Simulation summary

a-InGaZnO4 model prepared by cooling at 270 K/ps, 11 O atoms (those within 4 Å of the defect) at an O vacancy holding one H (charge -1; as H on metal; the missing O was bonded to 2 In and 2 Ga; nearest metals Ga at 2.1 Å, In at 2.4 Å, Ga at 2.4 Å, In at 2.8 Å and In at 3.2 Å) / DFT-r2SCAN (remark: not checked against measurements; a learned potential made the glass; it may ionize in a larger cell; metals trap two of the electrons, and in HSE06 such forms are almost never as stable as charge +1; includes a lasting rearrangement of the glass; without the cell's charged background, about 0.2 eV higher per unit of positive charge) / initial-state ⟨E_B(defect) − E_B(no defect)⟩ for the O 1s level of the same atoms: -0.25 eV